- hydroxylated α-Al₂O₃(0001) slab carrying 15.3 bridging OH groups per square nanometer of surface, Al atom (in AlCl2; bonded to 2 Cl, and to 3 O of the surface) of the adsorbed product of the step O-H* + AlCl3 → O-AlCl2* + HCl, areal coverage of 0.73 per square nanometer: r2SCAN ΔSCF on r2SCAN+rVV10 geometries (remark: not checked against measurements; the product may have lower forms) core-level Al 2p3/2 binding-energy shift (relative to Al bonded to 3 Cl in gaseous AlCl3) -3.96 eV, initial-state part of the Al 2p3/2 shift (relative to Al bonded to 3 Cl in gaseous AlCl3) -2.99 eV, final-state (screening) part of the Al 2p3/2 shift (relative to Al bonded to 3 Cl in gaseous AlCl3) -0.97 eV